Relaxed structures from a DFT study of the aqueous cleavage of the Si-O bond of Si(OH)2F-OSiH3 (a cluster model of SiO2) by HF; 4 further explicit waters

They can include metastable forms and fragments. Learned potentials proposed many of the starting structures.

The reactants' complex (2 F, 14 H, 7 O and 2 Si atoms, singlet), relaxed in B3LYP-D4 in a continuum of water:
25
pbc="F F F"
O 1.651 -0.274 -0.791
Si 1.045 -1.397 0.211
O -0.506 -1.764 -0.091
F 1.902 -2.753 0.064
O 1.237 -0.927 1.735
Si 1.271 0.211 2.928
F -1.556 -0.687 -2.174
O -1.929 1.264 -0.784
O -2.423 -0.189 1.319
O 0.452 2.245 -0.501
O 0.804 -0.321 -3.271
H 1.428 -0.321 -1.774
H -0.932 -1.426 -0.937
H -0.115 0.494 3.368
H 1.895 1.452 2.41
H 2.063 -0.332 4.054
H -1.785 0.451 -1.449
H -1.014 1.697 -0.65
H -2.166 0.817 0.097
H -2.105 0.15 2.171
H -1.78 -0.881 1.056
H 0.628 2.624 0.375
H 1.009 1.436 -0.552
H 1.065 -1.089 -3.801
H -0.14 -0.482 -3.012

The products' complex (2 F, 14 H, 7 O and 2 Si atoms, singlet), relaxed in B3LYP-D4 in a continuum of water:
25
pbc="F F F"
O -0.857 1.258 -2.321
Si 0.727 1.422 -2.152
O 1.291 1.476 -0.649
F 1.501 0.248 -2.92
O -1.331 -1.509 0.668
Si -0.725 -2.541 -0.482
F 1.184 2.725 -2.97
O -2.335 0.862 -0.183
O 2.57 -0.617 0.704
O 0.453 -0.503 2.385
O -0.272 1.966 1.35
H -1.461 1.101 -1.533
H 0.685 1.723 0.136
H -1.883 -2.992 -1.286
H 0.252 -1.85 -1.358
H -0.059 -3.704 0.157
H -2.119 -0.05 0.139
H -3.301 0.917 -0.246
H -1.139 1.748 0.945
H 3.432 -0.325 1.039
H 2.247 0.125 0.147
H 0.584 -0.88 3.268
H 1.315 -0.601 1.899
H -0.698 -1.175 1.364
H -0.06 1.176 1.898

An intermediate (2 F, 14 H, 7 O and 2 Si atoms, singlet), relaxed in B3LYP-D4 in a continuum of water:
25
pbc="F F F"
O 1.679 -0.127 1.125
Si 1.175 -1.199 -0.069
O 1 -0.699 -1.666
F 2.794 -1.68 -0.365
O 0.756 -2.752 0.35
Si -0.634 -3.477 0.853
F -0.443 -0.652 0.215
O -2.713 0.792 0.272
O -1.066 2.691 -0.323
O -0.091 1.652 -2.435
O 0.687 2.357 1.497
H 1.44 2.964 1.431
H 1.787 -0.864 -2.206
H -0.319 -4.91 1.073
H -1.122 -2.895 2.127
H -1.703 -3.375 -0.171
H 1.067 1.446 1.37
H -3.096 0.833 1.162
H -1.992 0.129 0.326
H -1.796 2.026 -0.063
H -0.654 2.317 -1.195
H 0.318 0.787 -2.162
H 0.629 2.169 -2.827
H -0.339 2.601 0.406
H 2.637 -0.135 1.273

An intermediate (2 F, 14 H, 7 O and 2 Si atoms, singlet), relaxed in B3LYP-D4 in a continuum of water:
25
pbc="F F F"
O -1.523 -0.524 0.038
Si -1.544 1.102 -0.206
O -1.957 1.804 -1.645
F -3.062 1.28 0.48
O 0.209 1.029 -0.988
Si 0.627 1.241 -2.613
F -0.847 2.006 0.961
O 1.395 -1.712 1.861
O 2.092 0.575 0.621
O -1.187 -1.426 2.648
O 0.425 -2.258 -0.668
H -0.777 -1.07 -0.324
H -2.893 2.029 -1.753
H 0.464 2.651 -3.015
H -0.185 0.337 -3.45
H 2.055 0.858 -2.678
H 2.182 1.297 1.262
H 1.963 -2.205 2.472
H 0.505 -1.635 2.294
H 1.884 -0.237 1.154
H 0.987 0.845 -0.312
H -1.441 -1.075 1.763
H -1.361 -0.699 3.266
H 1.071 -2.02 -1.35
H 0.915 -2.194 0.183
